Calculated properties

MACE-MPA-0 (machine-learned potential) run on MgLaPtIn3 (Pmma) finished: formation energy per atom = -0.6 eV/atom
PET-OMAD-S (machine-learned potential) run on CaCuPtGe2 (I-4m2) finished: formation energy per atom = -0.6 eV/atom
GAM run on In5Al2P5Sb2 (R3m) finished: formation energy per atom = 0.1 eV/atom
r2SCAN meta-GGA run on Ba2InTe4 (P21/m) finished: formation energy per atom = -1.4 eV/atom